According to r²SCAN shifted to the HSE06 gap + spin-orbit coupling, Bi₃NbO₉Zr (P2₁) has an absorption threshold for vertical transitions at α = 1 μm⁻¹ of 3.94 eV, a computed absorption onset energy minus bandgap of 0.30 eV, an absorption threshold for vertical transitions at α = 10 μm⁻¹ of 4.41 eV, an α_direct at λ = 589 nm of 0.00 per μm and a η_max of an ideal 0.5 μm thick solar cell (direct transitions only) of 0.1 %. At the r²SCAN+rVV10 shifted to the HSE06 gap level, Bi₂Br₉CsK₂ (P321) shows an absorption threshold for vertical transitions at α = 1 μm⁻¹ of 3.18 eV, a computed absorption onset energy minus bandgap of 0.05 eV, an absorption threshold for vertical transitions at α = 10 μm⁻¹ of 3.48 eV, an α_direct at λ = 589 nm of 0.00 per μm and a η_max of an ideal 0.5 μm thick solar cell (direct transitions only) of 2.8 %.